When trigonal MoTi2Se2Te4 in P3m1 is calculated with r2SCAN+rVV10, the energy of formation is -0.64 eV per atom.